H-capped Si(100)-(2×1) dimer surface, one H per dimer atom, after Br substitution of 5.1 H per square nanometre, 1.18 nm² slab cell by RPBE//r2SCAN+rVV10 (remark: r2SCAN+rVV10 missed its lab check on level shifts) → modification-induced vacuum level shift, measured against the potential deep inside the slab 0.66 eV